Calculated properties

Compound & Space group & Functional & Remark & Electron effective mass [electron masses] \\
\hline
monoclinic Sr4PbTe4Se & Cm & r²SCAN & doubtful & 0.21 \\
monoclinic ZnCdAl2As2O2 & P2_1 & DFT-LDA & - & 0.11 \\
trigonal Cd6Zn2SSe7 & P3m1 & HISS & - & 0.14 \\
monoclinic Ga3AlSbAs3 & Pm & TASK & - & 0.15 \\